Simulation summary

When MgMnGe in P4/nmm, no. 129 is calculated with r2SCAN, the interband imaginary permittivity ε″ at 3 eV is 16 and the interband imaginary permittivity ε″ at 5 eV is 12.
We ran r2SCAN with spin–orbit coupling on Ga₂TiF₈ in C2/m, no. 12 and found that its spin splitting of the valence band is 0.00 meV, its linear spin-splitting coefficient for holes is 0.00 eV Å, its spin splitting of the conduction band is 0.00 meV and its CB spin-splitting coefficient α is 0.00 eV Å.
We ran r2SCAN on ordered LaNi₂As₁.₅P₀.₅ in P4̄m2, no. 115 and found that its cell volume per atom is 16.6 Å3/atom.
When ZrSe₂ in P6₃/mmc, no. 194 is calculated with r2SCAN+rVV10, the electron band mass is 2.10 m0.